Simulation summary

O25 P1 V9 (I-4, tetragonal) was studied in r²SCAN shifted to the HSE06 gap, where its long-wavelength refractive index equals 2.59, its ion-clamped dielectric constant equals 6.73, its refractive index at 589 nm equals 2.90, its Δn (long-wavelength limit) equals 0.131, its optical anisotropy Δn (589 nm) equals 0.243 and its photon energy hν at the 1 per micron onset of direct absorption equals 2.36 eV.
Within r²SCAN shifted to the HSE06 gap, B2 Ge1 Mg1 O6 (C2/c, monoclinic) is found to have a long-wavelength refractive index of 1.73, an ion-clamped dielectric constant of 2.98, a refractive index at 589 nm of 1.74, a Δn (long-wavelength limit) of 0.060, an optical anisotropy Δn (589 nm) of 0.061 and an Abbe's number of 78.
Within r²SCAN+rVV10 shifted to the HSE06 gap, C$_{16}$H$_{28}$Cl$_2$F$_6$P$_2$Pd (P-1, triclinic) is found to have a long-wavelength refractive index of 1.68, an ion-clamped dielectric constant of 2.82, a refractive index at 589 nm of 1.71, a Δn (long-wavelength limit) of 0.083, an optical anisotropy Δn (589 nm) of 0.101 and an Abbe's number of 31.
Within r²SCAN shifted to the HSE06 gap, BaB2TeO6 (R-3) is found to have a long-wavelength refractive index of 1.97, an ion-clamped dielectric constant of 3.89, a refractive index at 589 nm of 2.04, a Δn (long-wavelength limit) of 0.118, an optical anisotropy Δn (589 nm) of 0.151 and an Abbe's number of 18.
Co1 K2 Se2 (Ibam, orthorhombic) was studied in r²SCAN+rVV10 shifted to the HSE06 gap, where its long-wavelength refractive index equals 1.98, its ion-clamped dielectric constant equals 3.92, its refractive index at 589 nm equals 2.06, its Δn (long-wavelength limit) equals 0.155, its optical anisotropy Δn (589 nm) equals 0.201 and its Abbe's number equals 15.
C$_{12}$H$_{17}$N$_4$O$_6$P (Pmn2$_1$, orthorhombic) was studied in r²SCAN+rVV10 shifted to the HSE06 gap, where its long-wavelength refractive index equals 1.72, its ion-clamped dielectric constant equals 2.95, its refractive index at 589 nm equals 1.75, its Δn (long-wavelength limit) equals 0.106, its optical anisotropy Δn (589 nm) equals 0.122 and its Abbe's number equals 28.
Cl1 N3 Pa2 (C2/m, monoclinic) was studied in r²SCAN+rVV10 shifted to the HSE06 gap, where its long-wavelength refractive index equals 2.63, its ion-clamped dielectric constant equals 6.89, its refractive index at 589 nm equals 2.81, its Δn (long-wavelength limit) equals 0.263, its optical anisotropy Δn (589 nm) equals 0.320 and its Abbe's number equals 10.
Within r²SCAN shifted to the HSE06 gap+SOC, Bi1 F5 Sr1 (C2/c, monoclinic) is found to have a long-wavelength refractive index of 1.72, an ion-clamped dielectric constant of 2.95, a refractive index at 589 nm of 1.75, a Δn (long-wavelength limit) of 0.031, an optical anisotropy Δn (589 nm) of 0.031 and an Abbe's number of 37.
Within r²SCAN shifted to the HSE06 gap, Cd2 Na3 Np1 S6 (C2/m, monoclinic) is found to have a long-wavelength refractive index of 2.50, an ion-clamped dielectric constant of 6.24, a refractive index at 589 nm of 2.88, a Δn (long-wavelength limit) of 0.200, an optical anisotropy Δn (589 nm) of 0.742 and a photon energy hν at the 1 per micron onset of direct absorption of 1.70 eV.
PbLu2F8 (C2/m) was studied in r²SCAN shifted to the HSE06 gap, where its long-wavelength refractive index equals 1.68, its ion-clamped dielectric constant equals 2.81, its refractive index at 589 nm equals 1.69, its Δn (long-wavelength limit) equals 0.021, its optical anisotropy Δn (589 nm) equals 0.022 and its Abbe's number equals 66.
Within r²SCAN shifted to the HSE06 gap, Mo1 N2 (P6$_3$/mmc, hexagonal) is found to have a long-wavelength refractive index of 3.89, an ion-clamped dielectric constant of 15.2, a refractive index at 589 nm of 4.67, a Δn (long-wavelength limit) of 0.366, an optical anisotropy Δn (589 nm) of 0.969 and a photon energy hν at the 1 per micron onset of direct absorption of 1.58 eV.
Within r²SCAN+rVV10 shifted to the HSE06 gap, hcp Kr is found to have a long-wavelength refractive index of 1.44, an ion-clamped dielectric constant of 2.08, a refractive index at 589 nm of 1.45, a Δn (long-wavelength limit) of 0.000, an optical anisotropy Δn (589 nm) of 0.000 and an Abbe's number of 75. Experiment gives Kr (solid, Fm-3m) a refractive index of 1.367 (at 589 nm, 67 K) and an electronic permittivity of 1.8.
Within r²SCAN shifted to the HSE06 gap+SOC, Na4 Pb1 S6 Si2 (C2, monoclinic) is found to have a long-wavelength refractive index of 2.28, an ion-clamped dielectric constant of 5.20, a refractive index at 589 nm of 2.43, a Δn (long-wavelength limit) of 0.099, an optical anisotropy Δn (589 nm) of 0.122 and an Abbe's number of 10.
Within r²SCAN shifted to the HSE06 gap, F11 Na1 Zn1 Zr2 (C2/m, monoclinic) is found to have a long-wavelength refractive index of 1.47, an ion-clamped dielectric constant of 2.16, a refractive index at 589 nm of 1.48, a Δn (long-wavelength limit) of 0.026, an optical anisotropy Δn (589 nm) of 0.028 and an Abbe's number of 81.
Cs3 O6 Pa1 Sr2 (C2/m, monoclinic) was studied in r²SCAN shifted to the HSE06 gap, where its long-wavelength refractive index equals 1.86, its ion-clamped dielectric constant equals 3.47, its refractive index at 589 nm equals 1.90, its Δn (long-wavelength limit) equals 0.022, its optical anisotropy Δn (589 nm) equals 0.022 and its Abbe's number equals 37.
Within r²SCAN+U shifted to the HSE06 gap, Fe1 Li4 O12 Sb1 Te2 (P1, triclinic) is found to have a long-wavelength refractive index of 1.99, an ion-clamped dielectric constant of 3.94, a refractive index at 589 nm of 2.04, a Δn (long-wavelength limit) of 0.020, an optical anisotropy Δn (589 nm) of 0.029 and an Abbe's number of 23.
Br1 Cl2 Yb1 (C2/m, monoclinic) was studied in r²SCAN+rVV10 shifted to the HSE06 gap, where its long-wavelength refractive index equals 1.83, its ion-clamped dielectric constant equals 3.34, its refractive index at 589 nm equals 1.92, its Δn (long-wavelength limit) equals 0.087, its optical anisotropy Δn (589 nm) equals 0.130 and its Abbe's number equals 7.9.
LiMgIrH6 (P-43m) was studied in r²SCAN shifted to the HSE06 gap, where its long-wavelength refractive index equals 2.07, its ion-clamped dielectric constant equals 4.27, its refractive index at 589 nm equals 2.11, its Abbe's number equals 34, its photon energy hν at the 1 per micron onset of direct absorption equals 5.55 eV and its calculated E$_{onset}$ − E$_g$ equals 0.97 eV.
Within r²SCAN shifted to the HSE06 gap, Rb2Au(HF2)F4 (I4/mmm) is found to have a long-wavelength refractive index of 1.56, an ion-clamped dielectric constant of 2.42, a refractive index at 589 nm of 1.58, a Δn (long-wavelength limit) of 0.114, an optical anisotropy Δn (589 nm) of 0.128 and an Abbe's number of 42.
Mn2 O14 Pr3 Sb3 (R-3m, rhombohedral) was studied in r²SCAN+U shifted to the HSE06 gap, where its long-wavelength refractive index equals 1.98, its ion-clamped dielectric constant equals 3.91, its refractive index at 589 nm equals 2.02, its Δn (long-wavelength limit) equals 0.013, its optical anisotropy Δn (589 nm) equals 0.015 and its photon energy hν at the 1 per micron onset of direct absorption equals 3.34 eV.
Ni1 O8 P2 Ti1 (R3, rhombohedral) was studied in r²SCAN+U shifted to the HSE06 gap, where its long-wavelength refractive index equals 1.85, its ion-clamped dielectric constant equals 3.41, its refractive index at 589 nm equals 1.90, its Δn (long-wavelength limit) equals 0.021, its optical anisotropy Δn (589 nm) equals 0.019 and its Abbe's number equals 22.
Tl2HgTcCl8 (P-1) was studied in r²SCAN+rVV10 shifted to the HSE06 gap, where its long-wavelength refractive index equals 2.03, its ion-clamped dielectric constant equals 4.11, its refractive index at 589 nm equals 2.13, its Δn (long-wavelength limit) equals 0.108, its optical anisotropy Δn (589 nm) equals 0.127 and its Abbe's number equals 11.
Within r²SCAN shifted to the HSE06 gap, alpha-HoSF is found to have a long-wavelength refractive index of 2.31, an ion-clamped dielectric constant of 5.36, a refractive index at 589 nm of 2.42, a Δn (long-wavelength limit) of 0.188, an optical anisotropy Δn (589 nm) of 0.244 and a photon energy hν at the 1 per micron onset of direct absorption of 2.66 eV.
Cs4 Ge1 S4 (P4$_2$/nmc, tetragonal) was studied in r²SCAN+rVV10 shifted to the HSE06 gap, where its long-wavelength refractive index equals 1.92, its ion-clamped dielectric constant equals 3.69, its refractive index at 589 nm equals 1.98, its Δn (long-wavelength limit) equals 0.009, its optical anisotropy Δn (589 nm) equals 0.009 and its Abbe's number equals 21.
Within r²SCAN+rVV10 shifted to the HSE06 gap, C$_8$H$_{12}$Cl$_2$O$_4$ (P2$_1$/c, monoclinic) is found to have a long-wavelength refractive index of 1.59, an ion-clamped dielectric constant of 2.53, a refractive index at 589 nm of 1.60, a Δn (long-wavelength limit) of 0.106, an optical anisotropy Δn (589 nm) of 0.111 and an Abbe's number of 66.
Within r²SCAN+U shifted to the HSE06 gap, Ga2CrSbO8 (Cmmm) is found to have a long-wavelength refractive index of 2.53, an ion-clamped dielectric constant of 6.38, a refractive index at 589 nm of 3.47, a Δn (long-wavelength limit) of 0.495, an optical anisotropy Δn (589 nm) of 1.190 and a photon energy hν at the 1 per micron onset of direct absorption of 1.82 eV.
Be1 F4 H4 Li1 N1 (Pna2$_1$, orthorhombic) was studied in r²SCAN shifted to the HSE06 gap, where its long-wavelength refractive index equals 1.35, its ion-clamped dielectric constant equals 1.82, its refractive index at 589 nm equals 1.35, its Δn (long-wavelength limit) equals 0.004, its optical anisotropy Δn (589 nm) equals 0.004 and its Abbe's number equals 120.
Within r²SCAN+rVV10 shifted to the HSE06 gap, Cu1 H4 N1 Se4 W1 (P1, triclinic) is found to have a long-wavelength refractive index of 2.67, an ion-clamped dielectric constant of 7.11, a refractive index at 589 nm of 3.30, a Δn (long-wavelength limit) of 0.197, an optical anisotropy Δn (589 nm) of 0.323 and a photon energy hν at the 1 per micron onset of direct absorption of 2.21 eV.
KLa2GaO5 (I4/mcm) was studied in r²SCAN shifted to the HSE06 gap, where its long-wavelength refractive index equals 1.92, its ion-clamped dielectric constant equals 3.70, its refractive index at 589 nm equals 1.96, its Δn (long-wavelength limit) equals 0.044, its optical anisotropy Δn (589 nm) equals 0.049 and its Abbe's number equals 41.
Within r²SCAN+rVV10 shifted to the HSE06 gap, Ac1 K1 S3 Zn1 (P2$_1$/m, monoclinic) is found to have a long-wavelength refractive index of 2.07, an ion-clamped dielectric constant of 4.30, a refractive index at 589 nm of 2.15, a Δn (long-wavelength limit) of 0.126, an optical anisotropy Δn (589 nm) of 0.146 and an Abbe's number of 19.
Cu1 S2 Sc1 (P2/m, monoclinic) was studied in r²SCAN shifted to the HSE06 gap, where its long-wavelength refractive index equals 2.89, its ion-clamped dielectric constant equals 8.38, its refractive index at 589 nm equals 3.41, its Δn (long-wavelength limit) equals 0.091, its optical anisotropy Δn (589 nm) equals 0.200 and its photon energy hν at the 1 per micron onset of direct absorption equals 2.24 eV.
Within r²SCAN+rVV10 shifted to the HSE06 gap, RbNaAl2Br8 (R-3) is found to have a long-wavelength refractive index of 1.74, an ion-clamped dielectric constant of 3.04, a refractive index at 589 nm of 1.77, a Δn (long-wavelength limit) of 0.008, an optical anisotropy Δn (589 nm) of 0.009 and an Abbe's number of 37.